Simulation summary

zinc-blende InP, substitutional sodium on the indium site (Na(In)), charge -1, spin 1/2, about C3v symmetry, nucleus: Na with 4 P at 2.66 to 2.79 Å, part of the defect, 2.79 Å from the atom with the most spin by HSE06 → quadrupole coupling eQVzz/h of ²³Na 2.83 MHz, field-gradient asymmetry η 0.00, net spin on the atom (in its Voronoi cell) 0.057 electrons, net p spin on the atom (in its PAW sphere) 0.007 electrons
Si-I, substitutional zinc paired with interstitial sodium (Zn(Si)–Na(i)), charge 0, spin 1/2, about Cs symmetry, nucleus: Na with 1 Zn at 2.50 Å and 9 Si at 2.54 to 2.83 Å, part of the defect, 2.77 Å from the atom with the most spin by PBEsol on HSE06 geometries (remark: probably depends on the cell's size) → quadrupole coupling eQVzz/h of ²³Na -1.37 MHz, net spin on the atom (in its Voronoi cell) 0.014 electrons
B1 MgO, substitutional nitrogen on the oxygen site paired with substitutional sodium on the magnesium site (N(O)–Na(Mg)), charge +3, spin 1/2, about C1 symmetry, nucleus: Na with 5 O at 2.13 to 2.27 Å and 1 N at 2.31 Å, part of the defect, 2.31 Å from the atom with the most spin by PBEsol on HSE06 geometries → quadrupole coupling eQVzz/h of ²³Na 3.41 MHz, net spin on the atom (in its Voronoi cell) 0.002 electrons